Calculated properties

| Formula | Symmetry | Case | Functional | Remark | Result |
|---|---|---|---|---|---|
| Ni<sub>6</sub>PdFe | P-6m2, No. 187 | Ni-site Co (site 1 of 2), 1 in 18 | HSE | - | density of states within about 0.4 eV of the Fermi energy 0.287 states/eV per atom; spin polarization near the Fermi level -35.65 %; total spin moment per cell 28.11 μ_B; maximum site-projected spin moment 3.448 μ_B |
| Zr2BiAs | P63/mmc | Pb substituting for Bi, 1 in 8 | HSEsol | - | density of states within about 0.4 eV of the Fermi energy 0.320 states/eV per atom |
| Ni<sub>10</sub>ScLa | Pmmm, No. 47 | neutral C interstitial defect, 24-atom cell, from the pure elements | HSE | doubtful: it includes the strain energy of another functional's geometry | defect formation enthalpy ΔH<sub>f</sub> 1.8 eV |
| WMo4S4Se6 | - | Te substituting for Se (site 1 of 6) in a sheet, 1 in 12 | MS1 | doubtful: it includes the strain energy of another functional's geometry | energy of substitution 0.6 eV |
| Bi2CuO4 | I4/mmm | - | DFT-LDA | - | density of states within about 0.2 eV of the Fermi energy 0.353 states/eV per atom |
| Y<sub>2</sub>La<sub>2</sub>Ge<sub>2</sub>O | I4/mmm, No. 139 | (100) facet, 9.1 Å film | r²SCAN | - | mean distance to the closest neighbouring atom 2.680 Å; distance between the top and bottom atomic planes of the slab 8.024 Å; closest atom–atom distance 2.209 Å |
| chalcopyrite-type CuPN<sub>2</sub> | - | Cu-site Nb, 1 in 10 | GGA-PBEsol | - | theoretical largest energy gap near the Fermi level 0.877 eV; theoretical E<sub>LUMO</sub> − E<sub>HOMO</sub> 0.000 eV |
| LaIrPdAs2 | P4/nmm | Sn substituting for As (5-fold site), 1 in 16 | GAM | doubtful: the differences between the cells may be largely numerical noise or rounding | density of states within about 0.4 eV of the Fermi energy 0.509 states/eV per atom |
| BiSc<sub>4</sub>As<sub>2</sub> | P2<sub>1</sub>/m, No. 11 | neutral vacancy on the Sc sublattice (8-fold site), 28-atom cell, from the pure elements | r²SCAN | - | defect formation enthalpy ΔH<sub>f</sub> 2.2 eV |
| Mg14MnBi | P-6m2 | neutral Mg vacancy (next to 2 Bi and 10 Mg), 32-atom cell, from the pure elements | SevenNet-l3i5 (machine-learned potential) | - | defect formation enthalpy ΔH<sub>f</sub> 0.4 eV |
| ScRbTe<sub>2</sub> | P6<sub>3</sub>/mmc, No. 194 | (11-20) facet, 8.5 Å film | HSE | - | E<sub>vac</sub> − E<sub>VBM</sub> 4.7 eV |
| Mg<sub>2</sub>BN<sub>2</sub>Br | - | (010)-cut slab, about 10 Å thick, with Ga for the outermost B | r²SCAN | - | conduction band minimum below the vacuum level 2.7 eV |